Calculated properties

aqueous conversion of [Fe(CN)3(H2O)3]⁻ (octahedral, quintet, ligand bound by 3 C) to [Fe(CN)3(H2O)3]⁻ (octahedral, singlet, ligand bound by 3 C), ligand, in any protonation state: cyanide | r²SCAN-D4/SMD//B3LYP-D4 with no outer waters (remark: not checked against measurements; a species may have a lower form) | standard Gibbs energy change at 25 °C: -47.9 kJ/mol
elementary step CC(O)O* + * → CO<sub>2</sub>* + C* on Ru(0001) | rev-vdW-DF2 (remark: not checked against measurements) | reaction energy (each species adsorbed separately): -0.34 eV
the gas-phase reaction RuOF → RuF + O | r²SCAN+rVV10//PBE0-D3(BJ) (remark: not checked against measurements; a ground state's spin is unsure; spin-orbit coupling is treated only roughly) | reaction enthalpy at 298 K: 540.9 kJ/mol
otherwise H-covered 4H-SiC(000-1), reaction SiH2Cl2(g) → SiH2Cl* + Cl* (dissociative adsorption) at two neighbouring top atoms (bare C and bare C), 0.98 nm² cell | r²SCAN+rVV10 (remark: its electronic state is in doubt) | Si-C distance at the transition state (a bond that the reaction forms): 2.35 Å | Cl-C distance at the transition state (a bond that the reaction forms): 2.78 Å | Si-Cl distance at the transition state (a bond that the reaction breaks): 2.10 Å | lower bound on the transition state's imaginary frequency: 273 cm-1